Simulation summary

1. RbK2AmV2O8 in P-3m1: r2SCAN shifted to the HSE06 gap static index of refraction (electronic only) 1.83, high-frequency dielectric constant ε∞ 3.35, real refractive index (589 nm) 1.88, double refraction at long wavelengths 0.012, birefringence (λ = 589 nm) 0.006, V-number 20
2. CaNi2(PO4)2 in C2/c: r2SCAN+U shifted to the HSE06 gap static index of refraction (electronic only) 1.71, high-frequency dielectric constant ε∞ 2.91, real refractive index (589 nm) 1.72, double refraction at long wavelengths 0.015, birefringence (λ = 589 nm) 0.016, V-number 52
3. Cs2AgGa3F12 in R-3m: r2SCAN shifted to the HSE06 gap static index of refraction (electronic only) 1.48, high-frequency dielectric constant ε∞ 2.20, real refractive index (589 nm) 1.49, double refraction at long wavelengths 0.010, birefringence (λ = 589 nm) 0.011, V-number 85
4. RbSn in I41/acd: r2SCAN shifted to the HSE06 gap static index of refraction (electronic only) 3.09, high-frequency dielectric constant ε∞ 9.55, real refractive index (589 nm) 4.26, double refraction at long wavelengths 0.010, birefringence (λ = 589 nm) 0.045, direct absorption onset at α = 1 μm⁻¹ 1.49 eV
5. Cs2ZnPb in Cmcm: r2SCAN shifted to the HSE06 gap static index of refraction (electronic only) 3.29, high-frequency dielectric constant ε∞ 10.8, real refractive index (589 nm) 3.68, double refraction at long wavelengths 0.799, birefringence (λ = 589 nm) 1.747, direct absorption onset at α = 1 μm⁻¹ 0.97 eV
6. Sn2TeSe6 in C2/m: r2SCAN+rVV10 shifted to the HSE06 gap static index of refraction (electronic only) 3.64, high-frequency dielectric constant ε∞ 13.2, real refractive index (589 nm) 3.35, double refraction at long wavelengths 0.362, birefringence (λ = 589 nm) 0.223, direct absorption onset at α = 1 μm⁻¹ 1.37 eV
7. C12H30N2O14 in P-1: r2SCAN+rVV10 shifted to the HSE06 gap static index of refraction (electronic only) 1.56, high-frequency dielectric constant ε∞ 2.44, real refractive index (589 nm) 1.57, double refraction at long wavelengths 0.124, birefringence (λ = 589 nm) 0.132, V-number 60
8. Na2PbTcF8 in P2/m: r2SCAN shifted to the HSE06 gap static index of refraction (electronic only) 1.61, high-frequency dielectric constant ε∞ 2.60, real refractive index (589 nm) 1.64, double refraction at long wavelengths 0.059, birefringence (λ = 589 nm) 0.069, V-number 33
9. Na4U3HfN8 in R-3m: r2SCAN shifted to the HSE06 gap static index of refraction (electronic only) 2.45, high-frequency dielectric constant ε∞ 5.98, real refractive index (589 nm) 2.65, double refraction at long wavelengths 0.509, birefringence (λ = 589 nm) 0.703, direct absorption onset at α = 1 μm⁻¹ 2.54 eV
10. Ba2YbTaO6 in Fm-3m: r2SCAN shifted to the HSE06 gap static index of refraction (electronic only) 1.87, high-frequency dielectric constant ε∞ 3.50, real refractive index (589 nm) 1.89, V-number 66, direct absorption onset at α = 1 μm⁻¹ 5.02 eV, calculated blueshift of the absorption onset from the bandgap 0.11 eV
11. RbAs in P212121: r2SCAN+rVV10 shifted to the HSE06 gap static index of refraction (electronic only) 2.60, high-frequency dielectric constant ε∞ 6.77, real refractive index (589 nm) 2.85, double refraction at long wavelengths 0.551, birefringence (λ = 589 nm) 0.255, direct absorption onset at α = 1 μm⁻¹ 1.31 eV
12. Sr2Bi2Se5 in P-3m1: r2SCAN shifted to the HSE06 gap + spin-orbit coupling static index of refraction (electronic only) 3.31, high-frequency dielectric constant ε∞ 11.0, real refractive index (589 nm) 3.68, double refraction at long wavelengths 0.379, birefringence (λ = 589 nm) 0.190, direct absorption onset at α = 1 μm⁻¹ 0.72 eV
13. TaBr2Cl2 in Immm: r2SCAN+rVV10 shifted to the HSE06 gap static index of refraction (electronic only) 2.22, high-frequency dielectric constant ε∞ 4.93, real refractive index (589 nm) 2.37, double refraction at long wavelengths 0.270, birefringence (λ = 589 nm) 0.382, direct absorption onset at α = 1 μm⁻¹ 2.78 eV
14. LuHO in F-43m: r2SCAN shifted to the HSE06 gap static index of refraction (electronic only) 2.08, high-frequency dielectric constant ε∞ 4.34, real refractive index (589 nm) 2.13, V-number 34, direct absorption onset at α = 1 μm⁻¹ 5.60 eV, calculated blueshift of the absorption onset from the bandgap 0.57 eV
15. C17H11N5O2 in P-1: r2SCAN+rVV10 shifted to the HSE06 gap static index of refraction (electronic only) 2.11, high-frequency dielectric constant ε∞ 4.44, real refractive index (589 nm) 2.56, double refraction at long wavelengths 1.083, birefringence (λ = 589 nm) 1.985, direct absorption onset at α = 1 μm⁻¹ 2.30 eV
16. C13H19NO5 in P21: r2SCAN+rVV10 shifted to the HSE06 gap static index of refraction (electronic only) 1.62, high-frequency dielectric constant ε∞ 2.61, real refractive index (589 nm) 1.63, double refraction at long wavelengths 0.055, birefringence (λ = 589 nm) 0.059, V-number 52